DFT results

* BaZnSi in P6₃/mmc, hexagonal, hole carriers: r²SCAN with spin–orbit coupling (remark: The undoped crystal's own electrons and holes change the coefficient by 10 μV/K or more up to 10²¹ per cm³ at 300 K, up to 10²¹ at 600 K and up to 10²¹ at 900 K, and the second set's often at heavier doping and lower temperature too. Those values, of which some even have their sign reversed, hang on the overlap, and on giving electrons and holes the same relaxation time. r2SCAN can close a real gap. HSE06 gives these bands no gap) (S²σ/τ)_max at T = 300 K 0.15 ×10¹⁰ W/(m K² s)